DFT results

Crystal	Symmetry	Case	Functional	Result
InF3	Pm-3m	on the lattice of ScF3	GGA-PBE	nearest-neighbor distance averaged over all atoms 2.029 Å; average distance from the In site to its 6 nearest neighbors 2.029 Å
Co3 Cu3 Fe2	P4mm, no. 99	+3.6% (001) biaxial strain, out-of-plane dimension fixed	GGA-PBE	nearest-neighbor distance averaged over all atoms 2.515 Å; min. Cu–1NN distance 2.570 Å; longest Cu–X distance (X = first-shell neighbor) 2.709 Å
Au1 Ni3	R-3m, no. 166	+0.75% shear deformation between [1-100] and [11-20]	GGA-PBEsol	nearest-neighbor distance averaged over all atoms 2.469 Å; min. Ni–1NN distance 2.416 Å; longest Ni–X distance (X = first-shell neighbor) 2.704 Å
ZrTiSb2Br2	-	sheet	GGA-PBE	nearest-neighbor distance averaged over all atoms 2.723 Å; thickness d from the bottommost to the topmost atom 4.045 Å; lattice parameter a 3.316 Å; b lattice parameter 6.808 Å; average distance from the Sb site to its 3 nearest neighbors 2.926 Å
I	-	sheet	LDA	nearest-neighbor distance averaged over all atoms 3.156 Å; thickness d from the bottommost to the topmost atom 4.224 Å; lattice parameter a 4.155 Å; b lattice parameter 4.752 Å; average distance from the I site to its 3 nearest neighbors 3.156 Å
MgZn2O3	Cc	-4.5% uniaxial strain along [001], other dimensions held	GGA-PBEsol	nearest-neighbor distance averaged over all atoms 1.939 Å; min. Zn–1NN distance 1.942 Å; longest Zn–X distance (X = first-shell neighbor) 1.972 Å
Al3 S1 Se1 Te1	-	sheet	r²SCAN	nearest-neighbor distance averaged over all atoms 2.421 Å; thickness d from the bottommost to the topmost atom 5.347 Å; lattice parameter a 3.816 Å; b lattice parameter 19.69 Å; average distance from the Al site to its 4 nearest neighbors 2.505 Å
Cu1 O2 Sn1	-	sheet, in-plane ε<sub>xx</sub> = ε<sub>yy</sub> = +1.6%	GGA-PBEsol	nearest-neighbor distance averaged over all atoms 2.021 Å; thickness d from the bottommost to the topmost atom 1.470 Å; min. O–1NN distance 1.946 Å; longest O–X distance (X = first-shell neighbor) 1.946 Å
Li2 O3 Ti1	Immm, no. 71	+1.12% shear deformation between [001] and [100]	GGA-PBEsol	nearest-neighbor distance averaged over all atoms 1.971 Å; min. O–1NN distance 1.962 Å; longest O–X distance (X = first-shell neighbor) 2.192 Å
GeSb2Te4	-	sheet, +4% uniaxial strain along a shortest lattice vector, other dimensions held	GGA-PBE	nearest-neighbor distance averaged over all atoms 2.984 Å; thickness d from the bottommost to the topmost atom 10.94 Å; min. Ge–1NN distance 2.827 Å; longest Ge–X distance (X = first-shell neighbor) 2.876 Å
Hf1 Se6 Ti1 Zr1	-	sheet, in-plane ε<sub>xx</sub> = ε<sub>yy</sub> = +0.75%	GGA-PBEsol	nearest-neighbor distance averaged over all atoms 2.591 Å; thickness d from the bottommost to the topmost atom 3.101 Å; min. Se–1NN distance 2.572 Å; longest Se–X distance (X = first-shell neighbor) 2.668 Å
Mn1 Ni1 P1	P-62m, no. 189	+1.6% (11-20) biaxial strain, out-of-plane dimension fixed	GGA-PBEsol	nearest-neighbor distance averaged over all atoms 2.244 Å; min. Mn–1NN distance 2.309 Å; longest Mn–X distance (X = first-shell neighbor) 2.681 Å
Ag3 Ni3 Sn2	Pm, no. 6	+3.6% (001) biaxial strain, out-of-plane dimension fixed	GGA-PBE	nearest-neighbor distance averaged over all atoms 2.665 Å; min. Ni–1NN distance 2.593 Å; longest Ni–X distance (X = first-shell neighbor) 3.245 Å
In3 S3 Sb1	R3c, no. 161	constrained to the Ag<sub>3</sub>SbS<sub>3</sub> lattice	GGA-PBEsol	nearest-neighbor distance averaged over all atoms 2.589 Å; average distance from the In site to its 3 nearest neighbors 2.578 Å
Bi3 Sb1 Se2 Te4	-	sheet, in-plane ε<sub>xx</sub> = ε<sub>yy</sub> = +1.5%	GGA-PBEsol	nearest-neighbor distance averaged over all atoms 2.974 Å; thickness d from the bottommost to the topmost atom 7.231 Å; min. Se–1NN distance 2.857 Å; longest Se–X distance (X = first-shell neighbor) 2.885 Å
Pt3 S2 Se6 Ta1	Pm, no. 6	+2% (010) biaxial strain, out-of-plane dimension fixed	PBE+D3(BJ)	nearest-neighbor distance averaged over all atoms 2.464 Å; min. Se–1NN distance 2.484 Å; longest Se–X distance (X = first-shell neighbor) 3.164 Å
In2SeS	-	sheet, +1.2% biaxial strain in its plane	GGA-PBEsol	nearest-neighbor distance averaged over all atoms 2.586 Å; thickness d from the bottommost to the topmost atom 5.195 Å; min. In–1NN distance 2.544 Å; longest In–X distance (X = first-shell neighbor) 2.770 Å
I6 Ni1 Ru1	-	sheet	GGA-PBEsol	nearest-neighbor distance averaged over all atoms 2.616 Å; thickness d from the bottommost to the topmost atom 2.955 Å; lattice parameter a 6.717 Å; average distance from the I site to its 2 nearest neighbors 2.632 Å
Mo3 N4 Zr1	Cmmm, no. 65	constrained to the ZrTi<sub>3</sub>N<sub>4</sub> lattice	GGA-PBE	nearest-neighbor distance averaged over all atoms 2.155 Å; average distance from the Mo site to its 6 nearest neighbors 2.163 Å
Mo2 N1	R-3m, no. 166	+2.25% shear deformation between [0001] and [1-100]	GGA-PBEsol	nearest-neighbor distance averaged over all atoms 2.117 Å; min. N–1NN distance 2.117 Å; longest N–X distance (X = first-shell neighbor) 2.129 Å
S1 Se1 W1	-	sheet, +1.5% uniaxial strain along the shortest lattice vector, other dimensions fixed	GGA-PBEsol	nearest-neighbor distance averaged over all atoms 2.441 Å; thickness d from the bottommost to the topmost atom 3.225 Å; min. W–1NN distance 2.404 Å; longest W–X distance (X = first-shell neighbor) 2.526 Å
Ag2 Li1 Sn1	Fm-3m, no. 225	constrained to the LiPd<sub>2</sub>Sn lattice	GGA-PBEsol	nearest-neighbor distance averaged over all atoms 2.708 Å; average distance from the Ag site to its 8 nearest neighbors 2.708 Å
Hf3 O8 Zr1	Amm2, no. 38	ε = +3% along [001], all other strain components zero	GGA-PBEsol	nearest-neighbor distance averaged over all atoms 2.051 Å; min. Zr–1NN distance 2.062 Å; longest Zr–X distance (X = first-shell neighbor) 2.066 Å
wurtzite MgO	P63mc	+1.12% shear strain between [1-100] and [11-20]	GGA-PBEsol	nearest-neighbor distance averaged over all atoms 1.973 Å; min. O–1NN distance 1.973 Å; longest O–X distance (X = first-shell neighbor) 1.993 Å